DFT results

With Boltzmann equation in PET-MAD, on a structure that the potential relaxed and DFT didn't, we obtain for pyrochlore Ca2Ta2O7 (temperature: 300) a mean lattice thermal conductivity at 300 K by the Boltzmann equation in a learned potential of 3.34 W/(m K), a lattice thermal conductivity in its best direction at 300 K by the Boltzmann equation in a learned potential of 3.34 W/(m K), a lattice thermal conductivity in its worst direction at 300 K by the Boltzmann equation in a learned potential of 3.34 W/(m K), a ratio of the best direction's lattice thermal conductivity to the worst's at 300 K by the Boltzmann equation in a learned potential of 1.00, a mean lattice thermal conductivity with one isotope of each element at 300 K by the Boltzmann equation in a learned potential of 3.35 W/(m K) and a mean width of the phonons, as a share of their frequency, at 300 K by the Boltzmann equation in a learned potential of 3.77 %.
With DFT-r2SCAN, we obtain for the (30-31) face of WRh3 (P63/mmc) a surface energy of 2.82 J/m2.
Calculations on SrZn2O3 (Pmn21) (carriers: electrons) with full matrix elements in PBEsol, on HSE06's bands yield an electron mobility from full matrix elements of 130 cm²/(V s).
Calculations on Ag2MgSiTe4 (I-4) with DFT-r2SCAN yield a bulk modulus of 43 GPa.
Calculations on CuAsTe (Pnma) with rev-vdW-DF2 yield a net magnetic moment of 0.00 μB/atom.
Calculations on the (10-11) surface of BaMg2P2 (P-3m1) with DFT-r2SCAN yield an ionization energy of 3.75 eV.
Calculations on YMoO3 (Pnma) with DFT-r2SCAN (remark: without scattering by spins) yield a lattice thermal conductivity along a at 300 K by the Boltzmann equation in r2SCAN of 3.27 W/(m K), a lattice thermal conductivity along b at 300 K by the Boltzmann equation in r2SCAN of 2.63 W/(m K), a lattice thermal conductivity along c at 300 K by the Boltzmann equation in r2SCAN of 2.67 W/(m K), a mean lattice thermal conductivity with one isotope of each element at 300 K by the Boltzmann equation in r2SCAN of 2.88 W/(m K) and a lattice thermal conductivity in its best direction at 300 K by the Boltzmann equation in r2SCAN of 3.27 W/(m K).
Calculations on clinopyroxene NaScGe2O6 with r2SCAN with the gap of HSE06, with independent particles yield a highest principal long-wave refractive index of 1.78 and an energy of the single oscillator that stands for its dispersion of 10.7 eV.